Computed values

With HSE06 on r2SCAN geometries, we obtain for an In atom (bonded to 4 O at 2.05 to 2.10 Å) in underdense amorphous InGaZnO4 of density 5.24 g/cm³ (undefected host, quenched structure no. 5) (remark: such values missed their lab check, which had only other elements; a learned potential made the glass) a ¹¹⁵In C_Q of 321 MHz.
Calculations on an In atom (bonded to 4 O; 2.96 Å from the defect) at an O vacancy (charge +2; the missing O was bonded to 4 In; nearest metals In at 2.1 Å, In at 2.2 Å, In at 2.9 Å, In at 3.0 Å and In at 3.9 Å) in glassy In2O3 with r2SCAN meta-GGA (remark: such values missed their lab check, which had only other elements; a learned potential made the glass) yield a ¹¹⁵In C_Q of -291 MHz and a η (EFG) of 0.65.
With r2SCAN meta-GGA, we obtain for an In atom (bonded to 6 O; 2.88 Å from the defect) at an O vacancy holding two H (charge 0; as two H on metals; the missing O was bonded to 2 In and 2 Ga; nearest metals Ga at 2.1 Å, In at 2.1 Å, Ga at 2.2 Å, In at 2.5 Å and Ga at 3.3 Å) in indium gallium oxide (amorphous, 3 In per 1 Ga) (remark: such values missed their lab check, which had only other elements; a learned potential made the glass; the sign means little, as η is near 1) a ¹¹⁵In C_Q of -151 MHz and a η (EFG) of 0.97.
With LAK on r2SCAN geometries, we obtain for an In atom (bonded to 6 O at 2.10 to 2.47 Å) in a-InGaZnO (In:Ga:Zn = 2:1:1) (undefected host, quenched structure no. 7) (remark: such values missed their lab check, which had only other elements; a learned potential made the glass) a ¹¹⁵In C_Q of 265 MHz.